Computed values

formula & space group & theory & result \\
\hline
La$_4$As$_3$ & I-43d & r2SCAN+rVV10 & unscreened plasma energy of free electrons 2.19 eV; sunlight absorbed by an opaque piece 57 %; daylight through a 10 nm film 53 %; mean interband ε2 from 800 to 2500 nm 19 \\
C$_3$H$_9$HgI$_3$S & P2$_1$/c & r2SCAN+rVV10 & energy above hull 0.0 meV/atom; cohesive energy 3.31 eV/atom; density 3.80 g/cm³; formation energy with spin-orbit coupling -0.228 eV/atom \\
AgCuSO$_4$ & I-4 & r2SCAN+SOC & valence spin splitting 0.00 meV; conduction spin splitting 0.00 meV \\
TiNb$_3$Mn$_4$ & P4/mmm & r²SCAN & resistivity times mean free path along worst axis 13.3 ×10⁻¹⁶ Ω m² \\